- pristine Ru(0001), HfCl4 adsorbed on a full inhibitor layer of pivalic acid (bound by tBuCOOH → C5H9O2* + ½ H2; 3.8 per nm²), 1.57 nm² surface unit cell: transition-state theory on rev-vdW-DF2//r2SCAN+rVV10 (remark: not checked against measurements; with estimated vibrations) lg(k_des/s⁻¹), molecular desorption, T = 150 °C 12.6
- model SiOCH: methylated a-SiO2, 2.8 Si-CH3 nm⁻², 1.4 OH nm⁻², tricarbonyl(trimethylenemethane)ruthenium adsorbed on a full inhibitor layer of (dimethylamino)dimethyl(3,3,3-trifluoropropyl)silane (bound by SiMe2(C2H4CF3)(NMe2) + H* → SiC5H10F3* + C2H7N; 0.7 per nm²), 1.45 nm² surface unit cell: transition-state theory on rev-vdW-DF2//r2SCAN+rVV10 (remark: not checked against measurements; one patch of a glass that a learned potential made; the slab may have a lower form; with estimated vibrations) lg(k_des/s⁻¹), molecular desorption, T = 150 °C 12.6
- a-Al2O3 with a surface OH coverage of 7.2 per nm², tricarbonyl(cycloheptatriene)molybdenum adsorbed on a full inhibitor layer of aniline (bound by aniline + OH* → C6H6N* + H2O; 4.5 per nm²), 1.11 nm² surface unit cell: transition-state theory on r2SCAN+rVV10 (remark: not checked against measurements; one patch of a glass that a learned potential made; the slab has a lower form; with estimated vibrations) lg(k_des/s⁻¹), molecular desorption, T = 150 °C 12.3
- Si(110) surface with each topmost Si atom capped by one hydrogen atom, SiH3Cl adsorbed, 1.25 nm² surface unit cell: transition-state theory on optB88-vdW//r2SCAN+rVV10 (remark: not checked against measurements) lg(k_des/s⁻¹), molecular desorption, T = 150 °C 12.5, lg(k_des/s⁻¹), molecular desorption, T = 250 °C 13.0